First-principles data

At the DFT (r2SCAN) level, an In atom (bonded to 5 O; 3.45 Å from the defect) at an O vacancy (charge 0; the missing O was bonded to 2 Ga and 1 Zn; nearest metals Ga at 1.4 Å, Ga at 1.5 Å, Zn at 2.8 Å, In at 2.9 Å and In at 3.4 Å) in amorphous InGaZnO4 (remark: such values missed their lab check, which had only other elements; a learned potential made the glass; includes a lasting rearrangement of the glass) shows a C_Q (e²qQ/h) of ¹¹⁵In of -131 MHz and an EFG asymmetry parameter η of 0.55. According to LAK on r2SCAN geometries, an In atom (bonded to 6 O at 2.12 to 2.25 Å) in amorphous In2O3 (defect-free, quenched sample 1) (remark: such values missed their lab check, which had only other elements; a learned potential made the glass; the sign means little, as η is near 1) has a C_Q (e²qQ/h) of ¹¹⁵In of -125 MHz. At the DFT (r2SCAN) level, an In atom (neighbours O at 2.03, 2.06, 2.06 and 2.11 Å; nearest metal Zn at 3.15 Å; 2.37 Å from the defect) at an O vacancy (charge +2; the missing O was bonded to 3 In and 1 Ga; nearest metals In at 2.2 Å, In at 2.4 Å, Ga at 2.6 Å, In at 2.8 Å and In at 3.8 Å) in a-InGaZnO (In:Ga:Zn = 4:1:1) (remark: such values missed their lab check, which had only other elements; a learned potential made the glass; the sign means little, as η is near 1) shows a C_Q (e²qQ/h) of ¹¹⁵In of -204 MHz and an EFG asymmetry parameter η of 1.